Simulation summary

1. amorphous Al2O3 with 7.2 × 10¹⁴ F atoms/cm², reaction MoCl5 → MoCl4* + Cl*, supercell area of 1.11 nm²: r²SCAN+rVV10 (remark: one patch of a glass that a learned potential made; the saddle may be that of another motion; the slab has a lower form) q_Bader of the reacting Al atom at the transition state 2.58 e, q_Bader of the reacting F atom at the transition state -0.81 e, q_Bader of the reacting Mo atom at the transition state 2.16 e, q_Bader of the reacting Cl atom at the transition state -0.83 e
2. OH-terminated amorphous HfO2 (6.7 OH nm⁻²), tricarbonyl(cycloheptatriene)molybdenum adsorbed, supercell area of 1.19 nm²: transition-state theory on r²SCAN+rVV10 (remark: not checked against measurements; one patch of a glass that a learned potential made) Arrhenius activation energy E_a,des for desorption of the intact molecule, T = 250 °C 1.10 eV, log10 A (s⁻¹), molecular desorption, 250 °C 18.4, 150 °C rate constant for desorption as the intact molecule, as log10(k/s⁻¹) 5.2, 250 °C rate constant for desorption as the intact molecule, as log10(k/s⁻¹) 7.7, 350 °C rate constant for desorption as the intact molecule, as log10(k/s⁻¹) 9.4, 450 °C rate constant for desorption as the intact molecule, as log10(k/s⁻¹) 10.6
3. clean (110) surface of tungsten, tetrakis(dimethylamido)hafnium adsorbed on a full inhibitor layer of hexanethiol (bound by HexSH → C6H13S* + ½ H2; 6.1 per nm²), 10 Pa gas pressure, 1.48 nm² cell: transition-state theory on optB88-vdW//r²SCAN+rVV10 (remark: not checked against measurements; with estimated vibrations) log10 of the equilibrium fractional coverage by the intact molecule at 250 °C, ignoring reactions -9.3
4. Cu2O(100) with 5.6 bridging OH per nm² (a model of copper's native oxide), carrying the product of O-H* + MoO2Br2 → O-MoO2Br* + HBr, reaction MoO2Br* + H2 → MoHOBr(OH)*, 1.43 nm² cell: optB88-vdW//r²SCAN+rVV10 (remark: not checked against measurements; a lower path may exist; the path was followed in a higher electronic state) E_TS − E_IS, with the adsorbed state as initial state (IS) 1.59 eV, TS energy relative to separated reactants 1.47 eV